DFT results

scandium carbide (Sc$_{2}$C) (space group No. 164); WC (remark: doubtful: it includes the strain energy of another functional's geometry); ΔH$_{f}$: -0.48 eV/atom
manganese iron nickel germanide (Mn$_{4}$FeNi$_{3}$Ge$_{4}$) (space group No. 44); r²SCAN (remark: doubtful); ΔH$_{f}$: -0.24 eV/atom
ScSbSe$_{3}$ (space group No. 11), atomically thin sheet, layer number N = 1; r2SCAN+D3(BJ); ΔH$_{f}$: -1.07 eV/atom
Ta$_{4}$W$_{3}$Ir intermetallic (space group No. 47); TM (remark: doubtful: it includes the strain energy of another functional's geometry); ΔH$_{f}$: -0.23 eV/atom
lead zinc selenide (PbZnSe$_{2}$) (space group No. 186); r2SCAN-L (remark: doubtful: it includes the strain energy of another functional's geometry); ΔH$_{f}$: -0.63 eV/atom
Mg$_{4}$Ag$_{3}$Sn intermetallic (space group No. 166); PBEsol; ΔH$_{f}$: -0.21 eV/atom
Ge$_{5}$Si (space group No. 11); SCAN (remark: doubtful: it includes the strain energy of another functional's geometry); ΔH$_{f}$: 0.01 eV/atom
RhNi$_{2}$Al$_{3}$ intermetallic (space group No. 123); HSE06 (remark: doubtful: it includes the strain energy of another functional's geometry); ΔH$_{f}$: -0.92 eV/atom
Rb2NaMnF6 (space group I4/mmm); PBEsol; ΔH$_{f}$: -2.71 eV/atom
Ga$_{3}$PAs$_{2}$ (space group No. 36); HSE06; ΔH$_{f}$: -0.46 eV/atom
Mg$_{2}$Zn$_{2}$Al intermetallic (space group No. 127); N12; ΔH$_{f}$: 0.00 eV/atom
tantalum tin selenide (TaSn$_{2}$Se$_{6}$) (space group No. 12); MS-PBEl (remark: doubtful: it includes the strain energy of another functional's geometry); ΔH$_{f}$: -0.41 eV/atom
Sc$_{2}$MgS$_{4}$ thiospinel; LDA; ΔH$_{f}$: -1.93 eV/atom
In$_{3}$GaTeS$_{3}$ (space group No. 6); r²SCAN; ΔH$_{f}$: -0.59 eV/atom
palladium platinum indium fluoride (PdPtIn$_{2}$F$_{12}$) (space group No. 12); r2SCAN+D3(BJ); ΔH$_{f}$: -1.98 eV/atom
AgSbS (space group No. 62); PET-MAD-S 1.6 (machine-learned potential); ΔH$_{f}$: -0.14 eV/atom
lead oxide (PbO$_{2}$) (space group No. 62); MS0 (remark: doubtful: it includes the strain energy of another functional's geometry); ΔH$_{f}$: -0.81 eV/atom [experimental value: PbO2 (plattnerite, P42/mnm): formation enthalpy -277.4 kJ/mol (298.15 K)]
indium gallium aluminum telluride (In$_{2}$GaAlTe$_{4}$) (space group No. 5); vdW-DF2 (remark: doubtful: it includes the strain energy of another functional's geometry); ΔH$_{f}$: -0.36 eV/atom
yttrium ruthenium phosphide (YRu$_{4}$P$_{2}$) (space group No. 136); PET-MAD-S 1.6 (machine-learned potential); ΔH$_{f}$: -0.78 eV/atom
RuPSe (space group No. 14); HSE06 (remark: doubtful: it includes the strain energy of another functional's geometry); ΔH$_{f}$: -0.64 eV/atom
strontium platinum phosphide (SrPt$_{4}$P$_{6}$) (space group No. 15); r²SCAN; ΔH$_{f}$: -0.93 eV/atom
La4N2O3 (space group C2/m); mBEEF (remark: doubtful: it includes the strain energy of another functional's geometry); ΔH$_{f}$: -2.72 eV/atom
scandium telluride (Sc$_{3}$Te) (space group No. 63); SevenNet-l3i5 (machine-learned potential); ΔH$_{f}$: -0.65 eV/atom
RbAgO2 (space group Cmcm); LDA (remark: doubtful: it includes the strain energy of another functional's geometry); ΔH$_{f}$: -0.81 eV/atom